With r²SCAN ΔSCF on r²SCAN+rVV10 geometries, we obtain for a C atom (bonded to H and 2 C; C-C 1.37 to 1.41 Å) of intact adsorbed pyrrole on SiO$_{2}$ (amorphous, dried, strained and exposed Si, free OH: 1.4/nm²) (areal coverage of 0.69 per square nanometer) (remark: its lab check passed, but had no case like this; one small patch, and a learned potential made the glass; the surface is metastable, as it has a lower form) a C 1s core-electron binding energy (CEBE) from the adsorbate-free substrate's vacuum level on a scale anchored to one measured line of 291.40 eV.